Calculated properties

Task: estimate the revTPSS result for α-thorium silicate.
Answer: calculated energy band gap 5.17 eV

Q: What does DFT (PBE) give for the (100) facet of silver (Ag) (space group C2/m) (8.8 Å slab)?
A: The electronic density of states near the Fermi level (within about 0.2 eV) is 0.332 states/eV per atom.

Q: What does DFT (PBEsol) give for a neutral Al vacancy defect (site 3 of 4) in CuAl7 (space group C2/m) (24-atom simulation cell)?
A: The electronic density of states near the Fermi level (within about 0.4 eV) is 0.413 states/eV per atom.

Q: What does DFT (PBE) give for the (010) facet of TiVWN3 (space group Amm2) (7.1 Å slab)?
A: The E_vac − EF is 4.11 eV.

Task: estimate the DFT (PBE) result for a neutral O vacancy defect (6-fold site) in LaYAl2O6 (space group R32) (40-atom simulation cell).
Answer: mean outward NN displacement Δr around the defect -0.001 Å and maximum atomic displacement in the host lattice 0.268 Å

Q: What does r2SCAN meta-GGA give for a Bi-for-Sn substitution (site 2 of 2) in Ag3Zn3Sn2 (space group Pmm2) (1 out of 8)?
A: The electronic density of states near the Fermi level (within about 0.4 eV) is 0.277 states/eV per atom.

Q: What does PET-MAD-S 1.6 (machine-learned potential) give for the (001) facet of perovskite cadmium metastannate (5.6 Å slab)?
A: The surface energy per unit area is 1.30 J m⁻².

Task: estimate the DFT (PBEsol) result for a neutral I vacancy defect in a sheet of YCI (24-atom simulation cell).
Answer: electronic density of states near the Fermi level (within about 0.4 eV) 0.286 states/eV per atom

Task: estimate the DFT (PBEsol) result for a neutral Ge vacancy defect (site 1 of 4) in Ge4Si (space group C2/m) (30-atom simulation cell).
Answer: calculated electronic gap between occupied and empty levels 0.000 eV

Q: What does PBE+D3(BJ) give for the (100) facet of lanthanum copper oxysulfide (LaCuOS) (space group P4/nmm) (8.0 Å slab)?
A: The electron affinity is 2.23 eV.

Task: estimate the HSE06 hybrid DFT result for InGaPSb (space group Pm) (remark: doubtful: it includes the strain energy of another functional's geometry).
Answer: In2PSb–Ga2PSb mixing energy (R3m endmembers as reference) 20.12 meV atom⁻¹

Q: What does HSE03 give for a P-for-Se substitution in a sheet of molybdenum diselenide (MoSe2) (x_P = 4.17%)?
A: The valence band maximum below the vacuum level is 5.58 eV.

Q: What does DFT (PBE) give for GST (Ge2Sb2Te5) (space group Cm)?
A: The mean atomic volume is 32.3 Å³ per atom.

Q: What does PET-OMAD-S (machine-learned potential) give for Zr2TaNbN4 (space group Pmm2)?
A: The formation energy per atom is -1.65 eV/atom.

Task: estimate the AM05 result for a neutral Sn vacancy defect in tin disulfide (SnS2) (space group I-42d) (supercell of 30 atoms, under tin-rich conditions) (remark: doubtful: it includes the strain energy of another functional's geometry).
Answer: energy of formation 2.12 eV

Q: What does r2SCAN meta-GGA give for a neutral Al vacancy defect (next to 9 Al and 5 Ru) in Ru2Al3 (space group I4/mmm) (supercell of 45 atoms, under ruthenium-rich conditions) (remark: doubtful)?
A: The energy of formation is 1.82 eV.

Task: estimate the DFT (PBE) result for a Pd-for-Cu substitution in LaCu2Si2 (space group I4/mmm) (x_Pd = 25%) (remark: doubtful: the k-mesh, or the interpolation on it, may be too coarse).
Answer: electronic density of states near the Fermi level (within about 0.4 eV) 0.356 states/eV per atom

Q: What does optB86b-vdW give for the (100) facet of beta-ThNi2P2 (10.2 Å slab)?
A: The E_vac − EF is 4.18 eV.

Task: estimate the r2SCAN meta-GGA result for B2PN (space group Cm).
Answer: direction-averaged hole mass mh (harmonic mean) 0.488 m_0 and BN–BP mixing energy (P63mc endmembers as reference) 552.5 meV atom⁻¹

Q: What does DFT (PBEsol) give for the (110) facet of HfGeTe4 (space group Cmc21) (7.7 Å slab)?
A: The mean nearest-neighbour (NN) spacing is 2.711 Å, the slab thickness d between the centres of the outermost atoms is 7.501 Å and the separation of the closest pair of atoms is 2.574 Å.

Q: What does LAK give for a nanosheet of HfSSe?
A: The valence band maximum below the vacuum level is 6.12 eV.

Task: estimate the DFT (PBEsol) result for the (11-20) facet of GaAl2N3 (space group P3m1) (7.8 Å slab).
Answer: surface energy per unit area 2.27 J m⁻²

Task: estimate the PBE+D3(BJ) result for ZrSeTe (space group P3m1).
Answer: unit cell dimension a 3.801 Å, lattice constant c 6.346 Å, density 6.230 g cm⁻³, mean nearest-neighbour (NN) spacing 2.750 Å and average interlayer distance d 6.346 Å

Q: What does r2SCAN meta-GGA give for N substituting for O in HfGeO4 (space group I41/a) (1 in 16) (remark: doubtful: it includes the strain energy of another functional's geometry)?
A: The substitution energy E_sub is 4.85 eV.

Task: estimate the DFT (PBE) result for AlVC2 (space group P3m1) (under +2% of biaxial strain in the (0001) plane (on the ordered crystal's own axes)).
Answer: electronic density of states near the Fermi level (within about 0.4 eV) 0.352 states/eV per atom

Task: estimate the PBE+D3(BJ) result for a sheet of MoTe2 (space group P21/m) (1 layer).
Answer: mean nearest-neighbour (NN) spacing 2.732 Å, vertical distance between the top and bottom atoms 4.146 Å, unit cell dimension a 3.377 Å and b-axis length 6.341 Å

Task: estimate the PET-OMAD-S (machine-learned potential) result for PtPdSi2 (space group P21/m).
Answer: GH 63.15 GPa and Hill Young's modulus EH 168.7 GPa

Task: estimate the DFT (PBEsol) result for hexagonal close-packed zirconium.
Answer: electronic density of states near the Fermi level (within about 0.2 eV) 1.009 states/eV per atom and avg. Fermi velocity vF 3.397 10⁵ m/s

Task: estimate the HSE06@PBE result for a nanosheet of MoSeTe (space group P63mc) (3 monolayers) (remark: doubtful).
Answer: electron affinity 4.97 eV

Q: What does r2SCAN+SOC give for the (100) facet of ThRhSi3 (space group I4mm) (8.5 Å slab)?
A: The E_vac − EF is 3.87 eV.

Task: estimate the MACE-MPA-0 (machine-learned potential) result for a neutral C vacancy defect (site 4 of 4) in GeSi3C4 (space group P3m1) (32-atom host supercell, chemical potentials taken from the elemental phases).
Answer: energy of formation 3.15 eV

Q: What does DFT (PBE) give for the (110) facet of Co2GaSn (space group P4/mmm) (8.6 Å slab)?
A: The mean nearest-neighbour (NN) spacing is 2.525 Å, the slab thickness d between the centres of the outermost atoms is 7.127 Å and the separation of the closest pair of atoms is 2.452 Å.